DFT results

[DFT-r2SCAN] AgInSeTe (010) surface (space group Cc), film 4.4 angstroms in thickness: electron affinity χ = 3.79 eV
[DFT-r2SCAN] Pt2NiCu9 (space group P-3m1), substitutional Fe impurity at the Pt site (FePt), 1 out of 6: substitution energy = 1.23 eV
[HISS+SOC] Li2BaGeO4 (100) surface (space group I-42m), film 10.8 angstroms in thickness: ionisation energy = 7.49 eV
[DFT-r2SCAN] Ga4Al4P7As (space group P1), neutral Al-on-Ga antisite defect (AlGa) (site 2 of 4), simulation box of 32 atoms: average outward displacement of the defect's nearest neighbors = 0.002 angstrom, maximum host-atom displacement = 0.005 angstrom
[DFT (LDA)] Sn4GeTe5 (11-20) surface (space group R-3m), film 8.8 angstroms in thickness: ionisation energy = 4.64 eV
[DFT-r2SCAN] Pb3SnSe4 (space group I4/mmm), neutral Li interstitial, 32-atom cell (remark: doubtful: the cells may differ in a second way, such as a distortion that only some of them made, so their differences needn't come from the stated change): maximum host-atom displacement = 0.371 angstrom
[DFT-HSE06] Sr2CaIn2As4 (space group C2/m): ρ_calc = 4.644 g/cc, average distance from each atom to its closest neighbor = 2.757 angstrom, lattice parameter a = 14.53 angstrom, lattice parameter b = 4.311 angstrom, cell parameter along the c axis = 11.09 angstrom, lattice parameter β (conventional cell) = 129.9 deg
[DFT-PBEsol] AgGaOS (110) surface (space group P2_1/c), film 9.2 angstroms in thickness: surface formation energy = 0.32 J/m^2
[DFT (LDA)] Sr3Zn2Sn4, (110) film, about 9 Å thick (on the ordered crystal's own axes): calculated Eg = 0.00 eV
[DFT-HSE06] ZrTiAs2 (space group P63mc), (11-20) surface, 9.2 Å film: mean density of states in a window of roughly ±0.2 eV centred on EF = 0.473 states/eV per atom
[DFT (LDA)] La3GaO (110) surface (space group C2/m), film 12.4 angstroms in thickness: mean density of states in a window of roughly ±0.2 eV centred on EF = 0.952 states/eV per atom
[rev-vdW-DF2] Ca2Pt3PdGe4 (space group P-4m2): mean density of states in a window of roughly ±0.4 eV centred on EF = 0.476 states/eV per atom